La+P co-substituted HfO2 with the tetragonal P42/nmc structure (cation-site fractions: 9.38% La, 9.38% P), stress-free, one quasi-random Hf26La3P3O64 cell | DFT-r2SCAN (remark: the same calculation in r2SCAN+rVV10 missed its lab check; the tetragonal cell is distorted, and is tetragonal only on average) | average clamped static dielectric constant: 30.0 | ε_min^S (static, smallest principal value): 25.1 | intermediate principal value of the clamped static dielectric tensor: 30.7 | largest principal static dielectric constant at fixed strain: 34.1
CaTiO3 perovskite (2 Y_Ca + 1 Ca vacancy per 8 f.u.), lowest arrangement found, stress-free, space group Pm, pseudocubic axes a ≤ b ≤ c, single domain at 0 K and fixed strain | DFT (LDA) (remark: the same calculation in r2SCAN+rVV10 missed its lab check; the perovskite cell's tilts and polarity may come from its cation order; the cell is polar, so this may be a frozen ferroelectric's response; r2SCAN+rVV10 overestimates undoped CaTiO3's permittivity) | Tr(ε_static)/3: 82.9 | zero-frequency relative permittivity along a: 103 | static dielectric tensor component εbb: 82.4 | c-axis static κ: 63.4
monoclinic (P21/c) Hf0.5Zr0.5O2 with Mg on 3.12% of the cation sites and compensating vacancies on 1.56% of the O sites, clamped to the polar phase's (111) plane at -2% biaxial strain, in its own lowest orientation, one quasi-random Zr16Hf15MgO63 cell | DFT-r2SCAN (remark: not checked against measurements; the monoclinic phase is strongly distorted) | average clamped static dielectric constant: 21.7 | out-of-plane static dielectric constant at constant strain, long axis about 55° and twofold axis about 55° off the film normal, the normal lying in its acute angle: 20.8 | mean optical dielectric constant: 4.64 | ε_min^S (static, smallest principal value): 16.0 | intermediate principal value of the clamped static dielectric tensor: 21.2 | largest principal static dielectric constant at fixed strain: 28.0
P21/c monoclinic phase of HfO2 with Dy dopants at 18.8% of cation sites and charge-neutralizing O vacancies at 4.69% of sites, stress-free, one quasi-random Hf26Dy6O61 cell | DFT-r2SCAN | average clamped static dielectric constant: 17.2 | ε_min^S (static, smallest principal value): 15.2 | intermediate principal value of the clamped static dielectric tensor: 17.7 | largest principal static dielectric constant at fixed strain: 18.6
P21/c monoclinic phase of HfO2 with Ni dopants at 3.12% of cation sites and charge-neutralizing O vacancies at 1.56% of sites, stress-free, one quasi-random Hf31NiO63 cell | r2SCAN+rVV10 | average clamped static dielectric constant: 17.3 | ε_min^S (static, smallest principal value): 14.1 | intermediate principal value of the clamped static dielectric tensor: 18.5 | largest principal static dielectric constant at fixed strain: 19.2
polar orthorhombic (Pca21) ZrO2 with Er on 6.25% of the cation sites and compensating vacancies on 1.56% of the O sites, (111) film at 0% biaxial strain, one quasi-random Zr30Er2O63 cell | DFT-r2SCAN (remark: not checked against measurements) | average clamped static dielectric constant: 26.0 | static dielectric constant perpendicular to the film plane at constant strain: 25.7 | mean optical dielectric constant: 4.95 | static dielectric constant for E ∥ a (long axis), clamped cell: 21.6 | clamped static relative permittivity along b: 27.4 | static dielectric constant parallel to the polarization axis c at constant strain: 28.9
rutile cell of 8 TiO2 formula units in which 1 Y and 1 V occupy Ti sites, lowest arrangement found, stress-free, space group Cm, the ideal rutile cell's axes a ≤ b, single domain at 0 K and fixed strain | r2SCAN+rVV10 with PBEsol's Born charges and ε∞ (remark: this method missed its lab check; functionals give different forms of the rutile cell; the cell is polar, so this may be a frozen ferroelectric's response; undoped rutile TiO2 comes out much too soft) | Tr(ε_static)/3: 62.7 | zero-frequency relative permittivity along a: 56.0 | static dielectric tensor component εbb: 56.0 | c-axis static κ: 76.0
Gd,F-codoped t-HfO2 (P42/nmc) with 3.12% Gd on the cation sublattice and 1.56% F on the anion sublattice, stress-free, one quasi-random Hf31GdO63F cell | DFT-PBEsol (remark: the same calculation in r2SCAN+rVV10 missed its lab check; the cell is held, and may deform if free; functionals disagree widely) | average clamped static dielectric constant: 106.8 | ε_min^S (static, smallest principal value): 18.9 | intermediate principal value of the clamped static dielectric tensor: 129.3 | largest principal static dielectric constant at fixed strain: 172.0
P21/c monoclinic phase of Hf0.5Zr0.5O2 with La dopants at 6.25% of cation sites and charge-neutralizing O vacancies at 1.56% of sites, clamped to the polar phase's (001) plane at -1% biaxial strain, in its own lowest orientation, one quasi-random Hf15Zr15La2O63 cell | DFT-PBEsol (remark: not checked against measurements) | average clamped static dielectric constant: 19.6 | clamped static out-of-plane κ for the long axis along the film normal and the 2-fold axis in the film plane: 16.8 | mean optical dielectric constant: 5.15 | ε_min^S (static, smallest principal value): 16.5 | intermediate principal value of the clamped static dielectric tensor: 20.7 | largest principal static dielectric constant at fixed strain: 21.6
Ruddlesden-Popper Ca2TiO4, (001) film at 0% biaxial strain, space group Pbca, the ideal Ruddlesden-Popper cell's axes a ≤ b, single domain at 0 K and fixed strain | DFT (LDA) (remark: the same calculation in r2SCAN+rVV10 missed its lab check) | Tr(ε_static)/3: 48.1 | out-of-plane static dielectric constant: 17.5 | zero-frequency relative permittivity along a: 63.3 | static dielectric tensor component εbb: 63.3 | c-axis static κ: 17.5
TiO2 rutile with mixed substitutional and interstitial Be doping (1 Ti-site Be and 1 Be_i per 16 f.u.), lowest arrangement found, stress-free, space group C2/m, the ideal rutile cell's axes a ≤ b, single domain at 0 K and fixed strain | DFT-PBEsol (remark: the same calculation in r2SCAN+rVV10 missed its lab check; the rutile cell is partly reconstructed; the rutile cell can't hold a distortion that may lower it; undoped rutile TiO2 comes out much too soft) | Tr(ε_static)/3: 212 | zero-frequency relative permittivity along a: 88.5 | static dielectric tensor component εbb: 181 | c-axis static κ: 366
Pca2₁ Hf0.5Zr0.5O2 with an uncompensated oxygen-vacancy concentration of 4.69% of the O sublattice, stress-free, one quasi-random Hf16Zr16O61 cell | DFT-r2SCAN (remark: not checked against measurements) | average clamped static dielectric constant: 23.6 | mean optical dielectric constant: 5.49 | static dielectric constant for E ∥ a (long axis), clamped cell: 20.9 | clamped static relative permittivity along b: 25.4 | static dielectric constant parallel to the polarization axis c at constant strain: 24.5
Ta-doped rutile TiO2 (4 Ta on Ti sites and 1 Ti vacancy per 16 formula units), lowest arrangement found, stress-free, space group F222, the ideal rutile cell's axes a ≤ b, single domain at 0 K and fixed strain | DFT (LDA) (remark: the same calculation in r2SCAN+rVV10 missed its lab check; the rutile cell can't hold a distortion that may lower it; functionals disagree on whether it's polar; undoped rutile TiO2 comes out much too soft) | Tr(ε_static)/3: 184 | zero-frequency relative permittivity along a: 197 | static dielectric tensor component εbb: 197 | c-axis static κ: 159
Al+Ta co-substituted HfO2 with the tetragonal P42/nmc structure (cation-site fractions: 12.5% Al, 12.5% Ta), stress-free, one quasi-random Hf24Al4Ta4O64 cell | r2SCAN+rVV10 (remark: this method missed its lab check; the tetragonal cell is distorted, and is tetragonal only on average) | average clamped static dielectric constant: 24.9 | ε_min^S (static, smallest principal value): 16.4 | intermediate principal value of the clamped static dielectric tensor: 24.2 | largest principal static dielectric constant at fixed strain: 34.0
Ti-doped t-HfO2 (P42/nmc, 6.25% Ti on cation sites), clamped to the polar phase's (111) plane at -3% biaxial strain, in its own lowest orientation, one quasi-random Hf30Ti2O64 cell | r2SCAN+rVV10 (remark: this method missed its lab check; the tetragonal cell is distorted, and is tetragonal only on average; linear only in small fields) | average clamped static dielectric constant: 39.5 | out-of-plane static permittivity at fixed strain, fourfold axis about 55° from the film normal: 48.0 | ε_min^S (static, smallest principal value): 15.5 | intermediate principal value of the clamped static dielectric tensor: 38.6 | largest principal static dielectric constant at fixed strain: 64.2
monoclinic (P21/c) HfO2, clamped to the polar phase's (011) plane at +2% biaxial strain, in its own lowest orientation | DFT-PBEsol (remark: not checked against measurements) | average clamped static dielectric constant: 19.9 | static permittivity normal to the film (at fixed strain, with its long axis at about 45° to the film's normal, its twofold axis in the film's plane and the normal within its obtuse angle): 21.4 | mean optical dielectric constant: 5.19 | ε_min^S (static, smallest principal value): 17.2 | intermediate principal value of the clamped static dielectric tensor: 20.9 | largest principal static dielectric constant at fixed strain: 21.7
Pca2₁ HfO2 with 12.5% Tm on cation sites, compensated by vacancies on 3.12% of O sites, stress-free, one quasi-random Hf28Tm4O62 cell | DFT-PBEsol | average clamped static dielectric constant: 23.5 | static dielectric constant for E ∥ a (long axis), clamped cell: 20.2 | clamped static relative permittivity along b: 23.7 | static dielectric constant parallel to the polarization axis c at constant strain: 26.5
Cr-doped, O-deficient tetragonal HfO2 (P42/nmc) with Cr on 6.25% of cation sites and compensating vacancies on 1.56% of O sites, stress-free, one quasi-random Hf30Cr2O63 cell | DFT-r2SCAN (remark: the same calculation in r2SCAN+rVV10 missed its lab check; the tetragonal cell is distorted, and is tetragonal only on average; functionals disagree widely) | average clamped static dielectric constant: 45.5 | ε_min^S (static, smallest principal value): 17.8 | intermediate principal value of the clamped static dielectric tensor: 35.8 | largest principal static dielectric constant at fixed strain: 82.9
monoclinic (P21/c) ZrO2 with Al on 12.5% of the cation sites and Ta on 12.5% of the cation sites, stress-free, one quasi-random Zr24Al4Ta4O64 cell | DFT-PBEsol | average clamped static dielectric constant: 21.1 | ε_min^S (static, smallest principal value): 17.6 | intermediate principal value of the clamped static dielectric tensor: 21.9 | largest principal static dielectric constant at fixed strain: 23.8
tetragonal (P42/nmc) HfO2 doped with 12.5 cation% Ce clustered on neighboring cation sites, stress-free, Hf28Ce4O64 cell | r2SCAN+rVV10 (remark: this method missed its lab check; the tetragonal cell is distorted, and is tetragonal only on average; the cell is held, and may deform if free; functionals disagree widely) | average clamped static dielectric constant: 66.3 | ε_min^S (static, smallest principal value): 19.9 | intermediate principal value of the clamped static dielectric tensor: 77.9 | largest principal static dielectric constant at fixed strain: 101.2
rutile TiO2/HfO2 (110) superlattice, 2 and 1 cation planes in turn, stress-free, space group P-1, the ideal rutile cell's axes a ≤ b, single domain at 0 K and fixed strain | DFT-PBEsol (remark: the same calculation in r2SCAN+rVV10 missed its lab check; the rutile cell can't hold a distortion that may lower it; undoped rutile TiO2 comes out much too soft) | Tr(ε_static)/3: 73.5 | ε⊥(ω = 0) normal to the layers: 65.8 | zero-frequency relative permittivity along a: 46.5 | static dielectric tensor component εbb: 48.6 | c-axis static κ: 125
Pca2₁ ZrO2 with 6.25% Sr on cation sites, compensated by vacancies on 3.12% of O sites, stress-free, one quasi-random Zr30Sr2O62 cell | DFT-PBEsol | average clamped static dielectric constant: 26.8 | static dielectric constant for E ∥ a (long axis), clamped cell: 23.4 | clamped static relative permittivity along b: 27.5 | static dielectric constant parallel to the polarization axis c at constant strain: 29.6
Er-doped, O-deficient tetragonal Hf0.5Zr0.5O2 (P42/nmc) with Er on 6.25% of cation sites and compensating vacancies on 1.56% of O sites, stress-free, one quasi-random Hf15Zr15Er2O63 cell | DFT-r2SCAN (remark: the same calculation in r2SCAN+rVV10 missed its lab check) | average clamped static dielectric constant: 59.1 | ε_min^S (static, smallest principal value): 20.3 | intermediate principal value of the clamped static dielectric tensor: 66.5 | largest principal static dielectric constant at fixed strain: 90.6
Ga-doped, O-deficient tetragonal ZrO2 (P42/nmc) with Ga on 6.25% of cation sites and compensating vacancies on 1.56% of O sites, clamped to the polar phase's (111) plane at +1% biaxial strain, in its own lowest orientation, one quasi-random Zr30Ga2O63 cell | DFT-r2SCAN (remark: the same calculation in r2SCAN+rVV10 missed its lab check) | average clamped static dielectric constant: 52.9 | out-of-plane static permittivity at fixed strain, fourfold axis about 55° from the film normal: 38.1 | ε_min^S (static, smallest principal value): 19.2 | intermediate principal value of the clamped static dielectric tensor: 51.6 | largest principal static dielectric constant at fixed strain: 87.8